Calculated properties

* rock-salt MgO, pair made of a substitutional N impurity at the O site and a substitutional Ti impurity at the Mg site (N_O–Ti_Mg), charge +2, spin 1/2, about C2v symmetry, nucleus: O with 1 Ti at 2.01 Å and 5 Mg at 2.14 to 2.23 Å, 4.01 Å from the atom with the most spin: PBEsol on HSE06 geometries Fermi contact hyperfine coupling a_iso of ¹⁷O 1.64 MHz, ¹⁷O anisotropic hfi parameter (A∥ − a)/2 0.27 MHz, ¹⁷O quadrupole coupling constant -0.19 MHz, local spin population from Voronoi analysis -0.001 electrons
* W at the coincidence-site-lattice interface Ir(111)/bcc Ta(110), most stable site, 1 solute atom per 0.77 nm² of interface area, commensurate at 6:5 surface cells, rotation 19.5°, ε(Ta) = 0.8% and -1.3%: DFT (r2SCAN) (remark: an idealized interface, with no sites tried inside the Ta) solute-to-nearest-Ir distance for the W solute 2.67 Å, W solute charge from Bader analysis 1.35 e, Voronoi volume of the W solute 14.1 Å^3
* freestanding (001)-oriented film of TiO2 in the α-PbO2 structure (Pbcn, 2 cation layers thick), orientation given in the axes of a 4.5 × 5.5 × 4.9 Å cell, both faces clean: one-shot HSE06 on r2SCAN+rVV10 orbitals and geometries (remark: not checked against measurements; the film left that phase as it relaxed, and what it became depends on the search; one-shot gaps come out too wide in this compound; the k-mesh can miss a band edge) electron affinity E_vac − E_C (avg. of both sides) 4.40 eV, calculated VBM–CBM gap (counting any surface states) 5.28 eV
* gaseous Mg(OH)(OtBu), name: (tert-butoxo)(hydroxo)magnesium: G0W0@ωB97X-D3(BJ)//ωB97X-D3(BJ) binding energy of occupied level 1, counted from the highest, with levels of like energy grouped 9.6 eV
* non-crystalline In–Ga–Zn oxide with [In]:[Ga]:[Zn] = 10:1:1, O atom (bonded to 4 In; 2.99 Å from the defect) at an O vacancy holding one H (charge +1; as H on metal; the missing O was bonded to 4 In; nearest metals In at 2.1 Å, In at 2.1 Å, In at 2.5 Å, In at 2.9 Å and Zn at 3.7 Å): DFT (r2SCAN) (remark: such values missed their lab check; a learned potential made the glass) nuclear quadrupole coupling constant C_Q of ¹⁷O -2.08 MHz, electric-field-gradient (EFG) asymmetry η 0.62
* In2O3 with an amorphous structure, In atom (bonded to 5 O; 3.22 Å from the defect) at interstitial H (charge -1; as H on metal; nearest metals In at 1.7 Å, In at 3.1 Å, In at 3.1 Å, In at 3.2 Å and In at 3.5 Å): LAK on r2SCAN geometries (remark: such values missed their lab check, which had only other elements; a learned potential made the glass; usually not the lowest form at this charge; includes a lasting rearrangement of the glass) ¹¹⁵In nuclear quadrupole coupling constant (C_Q) 359 MHz
* hydroxylated (-111) surface of monoclinic ZrO2 with 4.5 bridging OH groups per nm², surface Zr atom (bonded to 6 O; 1.3 Å below the adsorbate-free surface's top heavy atom) beside intact adsorbed AlMe2Cl, adsorbate coverage of 0.75 per nm²: r2SCAN on r2SCAN+rVV10 geometries (remark: partly dissociated, with a bond stretched by over 18%; a bond of the surface opens) ground-state partial charge on Zr from Bader analysis 2.65 e, Q_Bader of Zr (final state, incl. core-hole charge) 2.67 e
* bare C54-phase TiSi2(001), I atom (bonded to Ti of the surface; one of 4 alike) of reacted SiI4 (split into Si (on Si and Ti) and 4 × I (on Ti)), adsorbate coverage of 0.64 per nm²: RPBE ΔSCF on r2SCAN+rVV10 geometries (remark: not checked against measurements; the thin slab distorts; the surface is metastable, as it has a lower form; other products may be lower) I 3d5/2 BE shift (after adding the work function of the surface without adsorbates, reference: I attached to Si in SiI4 vapor) -3.93 eV